DFT results

Ca6W2N6O [R-3], at 3 GPa / PBEsol / m$_e$* 1.39 m_e